1. Ti-O bond breaking by HF(aq) plus H3O⁺(aq) in TiO2 modeled as a Ti(OH)3-OTi(OH)3 cluster, 3 additional explicit water molecules, 1 M preassociated etchant, incoming ligand binds to the metal first: r2SCAN-D4/SMD//B3LYP-D4 (remark: this method missed its lab check; the change with temperature is unreliable; rough, as its top isn't a saddle; the metal has fewer neighbors than in many solids, so may react far more easily than its film; the metal may hold too few waters; ωB97M-V's barriers on metals are below measured ones; forms with a further bridge, which can be much lower, were left out) log10 of the Eyring rate per bond in s⁻¹ (80 °C, 1 mol/L of preassociated etchant) 3.1
2. attack by H2F3⁻(aq) on the SiON model cluster Si(NH2)2(OH)-OSiH3 with rupture of the Si–O bond, 3 additional explicit H₂O, etchant at 1 mol L⁻¹, associative reaction path: ωB97M-V/C-PCM//B3LYP-D4 (remark: this method missed its lab check; the change with temperature is unreliable; probably overstates the barrier, as another protonated group would leave first) log10 of the Eyring rate per bond in s⁻¹ (80 °C, 1 mol/L of etchant) -1.1